Calculated properties

* Si: the Si(001) surface with 1 Br, 1 Cl and 2 H added, structure d29f7f: r²SCAN net change in energy since the start -1.72 eV